DFT results

formula, space group, system, theory, remark, result
KPd2H, Fd-3m, -, PBEsol on HSE06 bands + spin-orbit coupling, doubtful, directionally averaged electron mobility at 300 K 70.79 cm² V⁻¹ s⁻¹
Zn3MgO4, #121, -0.5% uniaxial strain along [100], PBEsol on HSE06 bands + spin-orbit coupling, -, directionally averaged electron mobility at 300 K 214.9 cm² V⁻¹ s⁻¹; electron mobility along the stress direction at 300 K 216.5 cm² V⁻¹ s⁻¹; mean electron mobility transverse to the applied stress at 300 K 214.1 cm² V⁻¹ s⁻¹